Calculated properties

Ba2IrAgN (space group P4/mmm, #123)
functional: r²SCAN+rVV10
distance between the nearest iridium and nitrogen atoms: 1.88 Å
distance between the nearest barium and nitrogen atoms: 2.88 Å
distance between the nearest barium and silver atoms: 3.44 Å

Ca2FeSbO6 (space group P21/m, #11)
functional: r²SCAN+U shifted to the HSE06 gap
direct absorption onset at α = 1 μm⁻¹: 3.71 eV
calculated onset–gap separation (E_onset − E_gap): 0.04 eV
direct absorption onset at α = 10 μm⁻¹: 3.91 eV
α_direct at λ = 589 nm: 0.00 per μm
theoretical maximum power conversion efficiency of a 0.5 μm thick solar cell from direct absorption: 0.4 %